Calculated properties

## a shorted capacitor of tetragonal (P4mm) KNbO3 (001) between Pd(001) electrodes, 17 cation planes thick, ending in NbO2, fcc Pd strained to fit the film, abrupt single-domain model, at the interface that the polarization points toward
r²SCAN+rVV10 results
remark: not checked against measurements
area-normalised count of contacts from film oxygen to electrode palladium: 12.7 per nm²
length of the shortest contact between oxygen in the film and palladium in the electrode: 2.19 Å
average contact length d_avg from oxygen in the film to palladium in the electrode: 2.19 Å
area-normalised count of contacts from film niobium to electrode palladium: 25.4 per nm²
length of the shortest contact between niobium in the film and palladium in the electrode: 2.87 Å
average contact length d_avg from niobium in the film to palladium in the electrode: 2.87 Å

## T-phase (P4mm) BaTiO3 (001) layer between two grounded Pd (001) contacts, 16 cation planes thick, ending in TiO2 below and BaO above, fcc Pd strained to fit the film, abrupt single-domain model, polarized toward the top interface, reached by spontaneous reversal from the opposite polarity, at the interface that the polarization points away from
r²SCAN+rVV10 results
remark: not checked against measurements
area-normalised count of contacts from film oxygen to electrode palladium: 12.7 per nm²
length of the shortest contact between oxygen in the film and palladium in the electrode: 2.12 Å
average contact length d_avg from oxygen in the film to palladium in the electrode: 2.12 Å
area-normalised count of contacts from film titanium to electrode palladium: 25.4 per nm²
length of the shortest contact between titanium in the film and palladium in the electrode: 2.98 Å
average contact length d_avg from titanium in the film to palladium in the electrode: 2.98 Å